NaAgC2 [P4/mmm, tetragonal] / GGA-PBEsol / average electronic part of the relative permittivity: 4.225 / long-wavelength refractive index n∞ averaged over polarisation directions: 2.055